full matrix elements in PBEsol, on HSE06's bands predicts that tetragonal CuBS2 (space group I-42d) (carriers: electrons) has an electron mobility μe (full matrix elements) of 770 cm2/V·s.
full matrix elements in PBEsol, on HSE06's bands gives tetragonal AlAuZn2Se4 (space group I-42m) (carriers: electrons) an electron mobility μe (full matrix elements) of 760 cm2/V·s.
full matrix elements in PBEsol, on HSE06's bands predicts that 3R-molybdenum diselenide (carriers: electrons) (remark: not converged) has an electron mobility μe (full matrix elements) of 240 cm2/V·s.
full matrix elements in PBEsol, on HSE06's bands predicts that tetragonal ordered Cd0.75Zn0.25Te (space group I-42m) has an electron mobility μe (full matrix elements) of 1500 cm2/V·s and a mobility of holes computed using the full matrix elements of 140 cm2/V·s.
full matrix elements in PBEsol, on HSE06's bands predicts that trigonal Cu2Mg2Ca3As4 (space group P-3m1) (carriers: electrons) has an electron mobility μe (full matrix elements) of 110 cm2/V·s.
full matrix elements in PBEsol, on HSE06's bands gives trigonal Zn2BaP2 (space group P-3m1) (carriers: electrons) an electron mobility μe (full matrix elements) of 65 cm2/V·s.
full matrix elements in PBEsol, on HSE06's bands gives cubic GeBr2Cl2 (space group F-43m) (carriers: electrons) an electron mobility μe (full matrix elements) of 73 cm2/V·s.
full matrix elements in PBEsol, on HSE06's bands predicts that rhombohedral As2Te2S (space group R-3m) has an electron mobility μe (full matrix elements) of 1200 cm2/V·s.
full matrix elements in PBEsol, on HSE06's bands gives cubic calcium gallate (space group Fd-3m) (carriers: electrons) an electron mobility μe (full matrix elements) of 240 cm2/V·s.
full matrix elements in PBEsol, on HSE06's bands predicts that NiAs-type barium oxide (carriers: electrons) has an electron mobility μe (full matrix elements) of 37 cm2/V·s.
full matrix elements in PBEsol, on HSE06's bands predicts that hexagonal silver iodide (space group P63mc) has an electron mobility μe (full matrix elements) of 130 cm2/V·s.
full matrix elements in PBEsol, on HSE06's bands predicts that BaMg2Sb2 (space group P-3m1) (carriers: electrons) has an electron mobility μe (full matrix elements) of 93 cm2/V·s.
full matrix elements in PBEsol, on HSE06's bands gives tetragonal ordered In0.25Ga0.75N (space group I-42m) (carriers: electrons) an electron mobility μe (full matrix elements) of 2400 cm2/V·s.
full matrix elements in PBEsol, on HSE06's bands gives hexagonal RhRbTe2 (space group P63/mmc) an electron mobility μe (full matrix elements) of 450 cm2/V·s.
full matrix elements in PBEsol, on HSE06's bands predicts that orthorhombic ZnSb2 (space group Pna21) (carriers: electrons) (remark: not converged) has an electron mobility μe (full matrix elements) of 340 cm2/V·s.
full matrix elements in PBEsol, on HSE06's bands gives tetragonal Be2Si2C3 (space group I-4m2) (carriers: electrons) an electron mobility μe (full matrix elements) of 1700 cm2/V·s.